First-principles data

compound  space group  case  theory  remark  result  experiment
Re13Fe3  Amm2  -  r²SCAN  -  magnetic moment 0.33 μB/atom  -
Sn4S4SeTe3  P3m1  -  HSE06+D3(BJ)  doubtful: it includes the strain energy of another functional's geometry  formation energy per atom -0.32 eV/atom  -
Ag$_{12}$W  #204  -  SevenNet-l3i5 (machine-learned potential)  -  formation energy per atom 0.38 eV/atom  -
FePbC$_2$O$_6$  #166  -  GGA-PBEsol  -  magnetic moment 0.40 μB/atom  -
AuCrZr$_2$  #123  -  GGA-PBEsol  -  volume per atom 17.8 Å^3/atom  -
Co  Fm-3m  -2% uniaxial strain along [001]  PBEsol+SOC  -  magnetic moment 1.62 μB/atom  unstrained Co (fcc, Fm-3m): saturation moment per atom 1.7 μB (approximate value)
PdRuSi  #129  -  AM05  -  calculated band gap E$_g$ 0.00 eV  -
IrTe$_6$Br$_3$  #167  +0.75% axial strain in the [0001] direction  rev-vdW-DF2  -  hole eff. mass (directional harmonic avg.) 0.622 m_0; strain energy per atom 0.261 meV atom⁻¹; applied uniaxial stress (σ > 0 for tension) 0.388 GPa  -